Computed values

Calculations on Ni<sub>5</sub>CoPt<sub>8</sub>Fe<sub>2</sub> (space group I-42m) with DFT (LDA) (remark: doubtful: it includes the strain energy of another functional's geometry) yield a formation energy referenced to the P-4m2 phases of FePt<sub>4</sub>Ni<sub>3</sub> and FePt<sub>4</sub>Co<sub>3</sub> of -2.204 meV atom⁻¹.